According to DD-PBE0 on HSE06 geometries, F on O's site next to Sn on Si's site in α-quartz SiO2 (P3221) (charge 0, spin 1/2, about C1 symmetry, nucleus: F with 1 Si at 1.58 Å, part of the defect, 2.9 Å from the atom with the most spin) has an isotropic part of the fluorine-19 hyperfine coupling of 2.75 MHz, an anisotropic ¹⁹F hyperfine constant b (A∥ = a + 2b) of 1.05 MHz and a ∫(ρ↑ − ρ↓) dV over the atom's Voronoi cell of 0.000 electrons.
At the r2SCAN-D4//ωB97X-D3(BJ) level, the bimolecular gas-phase insertion step SiF$_{2}$ + MoO$_{2}$Cl$_{2}$ → MoO$_{2}$(SiClF$_{2}$)Cl (remark: the same calculation in ωB97M-V missed its lab check on transition metals' reaction enthalpies; a species has a lower, rearranged form) shows a 298 K reaction enthalpy of -115.2 kJ mol⁻¹.
At the B2GP-PLYP-D3(BJ)//ωB97X-D3(BJ) level, the gas-phase dissociative ionization e⁻ + Ru(EtCp)(CO)2 → Ru(CO)2⁺ + EtCp + 2 e⁻ (remark: not checked against measurements) shows a minimum energy thermochemically required for the reaction at 0 K of 12.04 eV.
According to hybrid DFT (HSE06), an O vacancy in a stack of monoclinic HfO$_{2}$(001) sandwiched between TaC(001) electrodes (distance to the outermost electrode plane 2.1 Å, interface 1, neighbours: 2 Hf, 1 Ta, sheet density 7.5×10¹³ cm⁻²) (remark: one site in one model; includes another atom's leaving its site) has a change in the electrode's Bader electron count caused by the defect of 0.66.
At the DFT (r2SCAN) level, an H atom (of a hydroxyl; nearest O at 0.969 and 2.71 Å; its O has Zn at 1.99 Å (which has 4 O), Zn at 2.04 Å (4 O), Zn at 2.06 Å (4 O)) at interstitial H (charge -1; as a hydroxyl; nearest metals Zn at 2.5 Å, Zn at 2.5 Å, In at 2.5 Å, Zn at 2.6 Å and Zn at 2.8 Å) in amorphous indium zinc oxide with an atomic In:Zn ratio of 1:2 (remark: such values missed their lab check, which had only other elements; a learned potential made the glass; metals trap two of the electrons, and in HSE06 such forms are almost never as stable as charge +1) shows a ²H QCC (C_Q) of 0.292 MHz and a η$_{Q}$ of 0.04.
At the LAK on r2SCAN geometries level, a Ga atom (bonded to 6 O; to 5 O without the defect; 3.49 Å from the defect) at an O vacancy (charge +2; the missing O was bonded to 1 Ga and 2 Zn; nearest metals Ga at 1.8 Å, Zn at 2.1 Å, Zn at 2.2 Å, Ga at 3.2 Å and Zn at 3.5 Å) in amorphous gallium zinc oxide with an atomic Ga:Zn ratio of 1:1 (remark: such values missed their lab check; a learned potential made the glass) shows a C_Q(⁷¹Ga) of -17.7 MHz.
At the DFT (r2SCAN) level, the carbon interstitial in monoclinic hafnium oxide (total spin moment of 0 μB in the +4 charge state and 1 μB in the +3 charge state, with a metastable structure in the +3 charge state) (remark: one charge is never the lowest (negative U); the host also self-traps holes; such energies were too low in their lab check) shows a vertical emission energy for radiative hole capture at charge state +3 of 2.55 eV.
According to BEEF-vdW on rescaled rev-vdW-DF2 geometries, a single Ni-for-Si substitution 0.4 Å under the terminating Sc plane of ScSi(010) (axes c < a < b) (remark: the same calculation in rev-vdW-DF2 missed its lab check on pure metals) has a substitution energy E$_{sub}$ (Ni from FM bulk Ni, Si to bulk Si) of 0.65 eV.
At the DFT (r2SCAN) level, an O atom (bonded to 3 In; 2.87 Å from the defect) at interstitial H (charge -1; as a hydroxyl; nearest metals In at 2.5 Å, Zn at 2.5 Å, In at 2.8 Å, Ga at 2.9 Å and In at 3.0 Å) in low-density a-InGaZnO$_{4}$ (ρ = 4.75 g/cm³) (remark: such values missed their lab check; a learned potential made the glass; metals trap two of the electrons, and in HSE06 such forms are almost never as stable as charge +1) shows a nuclear quadrupole coupling constant C_Q of ¹⁷O of 5.28 MHz and a η$_{Q}$ of 0.43.
At the rev-vdW-DF2 level, Ru in place of one Cu atom in the top plane of the Cu(110) surface shows a vertical position of Ru above the clean surface's outermost atoms of 0.03 Å, an off-center displacement of Ru of 0.03 Å, a distance between Ru and the closest Cu atom of 2.50 Å, a Bader charge of the ruthenium atom of -0.17 e and a largest host-lattice atomic displacement u$_{max}$ of 0.04 Å.
According to transition-state theory on ωB97M-V//r2SCAN+rVV10, the reaction [C2H5O]* + Mo(cht)(CO)3 → [C2H5O]Mo(cht)(CO)2* + CO (Mo(cht)(CO)3 = tricarbonyl(cycloheptatriene)molybdenum) at a full inhibitor layer of ethanol (bound by EtOH + OH* → C2H5O* + H2O; 5.4 per nm²) on amorphous Al$_{2}$O$_{3}$ with 7.2×10¹⁴ OH/cm² (in-plane cell area 1.11 nm², pressure of the gas 10 Pa) (remark: not checked against measurements; a spectator ligand has slipped on or left its metal; an unconfirmed saddle; one patch of a glass that a learned potential made; the separated products may be too high; the slab has a lower form; with estimated vibrations) has a log10 of the site-normalized net reaction rate in s⁻¹ at 150 °C, with competing channels neglected of -21.0, a log10 of the site-normalized net reaction rate in s⁻¹ at 250 °C, with competing channels neglected of -17.4 and a log10 of the site-normalized net reaction rate in s⁻¹ at 350 °C, with competing channels neglected of -14.9.
According to B3LYP-D4/C-PCM, aqueous Si(NH2)3-CH2SiH3 (before any attack on the bond shown by the dash) has a Si(central)–C(leaving) bond length of 1.873 Å.